Compound  Method  Remark  Result
tetragonal PrOCl(001)/orthorhombic CsPbBr3(010) heterojunction  r²SCAN+rVV10 with HSE06 band edges  4f levels left out  valence band offset of PrOCl with respect to CsPbBr3 -1.72 eV; conduction band offset of PrOCl with respect to CsPbBr3 2.51 eV
P21/m ZrTe3(001) on R-3c Al2O3(0001)  r²SCAN+rVV10  this method failed a lab check: work of separation  separation work 0.463 J m⁻²
R-3m NaErS2(10-14) on P-4m2 AlGaAs2(001) [zincblende (100)]  r²SCAN+rVV10  -  separation work 0.836 J m⁻²; closest atomic contact across the interface 2.47 Å; interface dipole Δ -1.32 eV
baddeleyite-structured ZrO2(−111) covered by K(110)  r²SCAN+rVV10  this method failed a lab check: a work of adhesion's change between two substrates  ideal work of separation (W_sep) 0.490 J m⁻²; work of adhesion (capped at twice the metal surface energy) 0.265 J m⁻²; wetting angle θ 0 °